Q: What does PBEsol give for VCr5 in #65?
A: The K0 is 268 GPa.

Q: What does SevenNet-0 (machine-learned potential) give for MoMn2Ga in P4/mmm?
A: The K0 is 133 GPa.

Task: estimate the PET-OMat-S (machine-learned potential) result for La2CSe in #166.
Answer: K0 76 GPa

Task: estimate the PET-OMat-S (machine-learned potential) result for Hf2NiSi2 in #127.
Answer: K0 156 GPa

Task: estimate the HSE06 result for lanthanum scandium oxide in #148.
Answer: K0 139 GPa

Task: estimate the PET-OMAD-S (machine-learned potential) result for Pd5AuAl6 in #10.
Answer: K0 149 GPa

Task: estimate the PBEsol result for Co6Cu in #12.
Answer: K0 229 GPa

Q: What does rVV10 give for MnGeS4 in #12?
A: The K0 is 45 GPa.

Q: What does PET-OMat-S (machine-learned potential) give for Pt2Ni3Cu2Al7 in #38?
A: The K0 is 152 GPa.

Task: estimate the PET-MAD-S 1.6 (machine-learned potential) result for SrMgAu2Ge2 in #164.
Answer: K0 67 GPa

Q: What does PBEsol give for Nb2V3Rh in #194?
A: The K0 is 219 GPa.

Task: estimate the PBEsol result for NiAlS2 in I-42d.
Answer: K0 99 GPa

Q: What does PET-OMAD-S+D3(BJ) (machine-learned potential) give for BaSrMgH6 in #156?
A: The K0 is 46 GPa.

Task: estimate the HSE03 result for MgCuP in #194.
Answer: K0 87 GPa

Task: estimate the MACE-MPA-0 (machine-learned potential) result for Ti4CN3 in #13.
Answer: K0 275 GPa

Task: estimate the Stillinger-Weber (force field) result for Cd2Hg2ZnSe4S in #8.
Answer: K0 59 GPa